{"formula": "Sr2SiSe4", "sg": "Ama2", "case": "at 300 K", "xc": "r²SCAN+rVV10", "κ_L,a [W/(m K)]": 0.63, "κ_L along b [W/(m K)]": 0.66, "κ_L,c [W/(m K)]": 0.72}
{"formula": "SrSnTeO6", "sg": "P312", "case": "at 600 K", "xc": "DFT-r2SCAN", "κ_L,a [W/(m K)]": 4.8, "κ_L along b [W/(m K)]": 4.8, "κ_L,c [W/(m K)]": 2.2}
{"formula": "Ca2Mg2GeSi", "sg": "P4mm", "case": "at 300 K", "xc": "DFT-r2SCAN", "κ_L,a [W/(m K)]": 5.0, "κ_L along b [W/(m K)]": 5.0, "κ_L,c [W/(m K)]": 3.7}
{"formula": "HfS2", "sg": "R-3m", "case": "at 300 K", "xc": "r²SCAN+rVV10", "κ_L,a [W/(m K)]": 18, "κ_L along b [W/(m K)]": 18, "κ_L,c [W/(m K)]": 2.4}
{"formula": "Gd2HfO5", "sg": "C2/c", "case": "at 600 K", "xc": "DFT-r2SCAN", "κ_L [W/(m K)]": 1.3, "isotope-pure lattice thermal conductivity (LTC) [W/(m K)]": 1.3, "lattice thermal conductivity at a grain size of 100 nm [W/(m K)]": 1.3, "lattice contribution to the thermal diffusivity [mm²/s]": 0.50, "volumetric specific heat at constant volume [MJ/(m³ K)]": 2.70, "C_v-weighted anharmonic phonon linewidth as % of frequency": 7.9}
{"formula": "SnMoO2", "sg": "P2/c", "case": "at 600 K", "xc": "r²SCAN+U+rVV10", "remark": "metallic, and in good metals electrons carry most of the heat; the lattice part leaves out scattering by electrons, so may be too high", "κ_L [W/(m K)]": 3.2, "isotope-pure lattice thermal conductivity (LTC) [W/(m K)]": 3.2, "lattice thermal conductivity at a grain size of 100 nm [W/(m K)]": 2.8, "lattice contribution to the thermal diffusivity [mm²/s]": 1.2, "volumetric specific heat at constant volume [MJ/(m³ K)]": 2.62, "C_v-weighted anharmonic phonon linewidth as % of frequency": 4.3}
{"formula": "Mg3Sn", "sg": "P63/mmc", "case": "at 300 K", "xc": "DFT-r2SCAN", "remark": "metallic, and in good metals electrons carry most of the heat; the lattice part leaves out scattering by electrons, so may be too high", "κ_L [W/(m K)]": 1.8, "isotope-pure lattice thermal conductivity (LTC) [W/(m K)]": 1.8, "lattice thermal conductivity at a grain size of 100 nm [W/(m K)]": 1.6, "lattice contribution to the thermal diffusivity [mm²/s]": 1.0, "volumetric specific heat at constant volume [MJ/(m³ K)]": 1.77, "C_v-weighted anharmonic phonon linewidth as % of frequency": 4.4}
{"formula": "KPt2Se3", "sg": "R-3m", "case": "at 600 K", "xc": "r²SCAN+rVV10", "κ_L,a [W/(m K)]": 2.3, "κ_L along b [W/(m K)]": 2.3, "κ_L,c [W/(m K)]": 0.49}
{"formula": "InB4O7", "sg": "Pmn2_1", "case": "at 300 K", "xc": "DFT-r2SCAN", "κ_L [W/(m K)]": 6.5, "isotope-pure lattice thermal conductivity (LTC) [W/(m K)]": 6.6, "lattice thermal conductivity at a grain size of 100 nm [W/(m K)]": 5.2, "lattice contribution to the thermal diffusivity [mm²/s]": 2.5, "volumetric specific heat at constant volume [MJ/(m³ K)]": 2.55, "C_v-weighted anharmonic phonon linewidth as % of frequency": 1.3}
{"formula": "α-Mg2V2O7", "sg": "P21/c", "case": "at 600 K", "xc": "DFT-r2SCAN", "κ_L,a [W/(m K)]": 3.4, "κ_L along b [W/(m K)]": 3.8, "κ_L,c [W/(m K)]": 3.5}
{"formula": "Ruddlesden–Popper KLaTiO4", "case": "at 300 K", "xc": "DFT-r2SCAN", "κ_L [W/(m K)]": 3.9, "isotope-pure lattice thermal conductivity (LTC) [W/(m K)]": 3.9, "lattice thermal conductivity at a grain size of 100 nm [W/(m K)]": 2.9, "lattice contribution to the thermal diffusivity [mm²/s]": 1.6, "volumetric specific heat at constant volume [MJ/(m³ K)]": 2.38, "C_v-weighted anharmonic phonon linewidth as % of frequency": 3.6}
{"formula": "CaTm2S4", "sg": "Pnma", "case": "at 600 K", "xc": "DFT-r2SCAN", "κ_L,a [W/(m K)]": 1.6, "κ_L along b [W/(m K)]": 2.6, "κ_L,c [W/(m K)]": 1.4}
{"formula": "Cu3TaTe4", "sg": "P-43m", "case": "at 600 K", "xc": "r²SCAN+rVV10", "κ_L [W/(m K)]": 2.3, "isotope-pure lattice thermal conductivity (LTC) [W/(m K)]": 2.3, "lattice thermal conductivity at a grain size of 100 nm [W/(m K)]": 1.5, "lattice contribution to the thermal diffusivity [mm²/s]": 1.5, "volumetric specific heat at constant volume [MJ/(m³ K)]": 1.59, "C_v-weighted anharmonic phonon linewidth as % of frequency": 3.0}
{"formula": "CrZrSnO6", "sg": "P4_2nm", "case": "at 300 K", "xc": "r²SCAN+U", "κ_L [W/(m K)]": 8.7, "isotope-pure lattice thermal conductivity (LTC) [W/(m K)]": 8.9, "lattice thermal conductivity at a grain size of 100 nm [W/(m K)]": 6.1, "lattice contribution to the thermal diffusivity [mm²/s]": 3.2, "volumetric specific heat at constant volume [MJ/(m³ K)]": 2.73, "C_v-weighted anharmonic phonon linewidth as % of frequency": 2.1}
{"formula": "Cu2ZnGeTe2S2", "sg": "Fmm2", "case": "at 300 K", "xc": "DFT-r2SCAN", "κ_L,a [W/(m K)]": 6.1, "κ_L along b [W/(m K)]": 6.5, "κ_L,c [W/(m K)]": 4.7}
{"formula": "YBiO3", "sg": "C2/c", "case": "at 600 K", "xc": "DFT-r2SCAN", "κ_L,a [W/(m K)]": 1.4, "κ_L along b [W/(m K)]": 1.2, "κ_L,c [W/(m K)]": 1.3}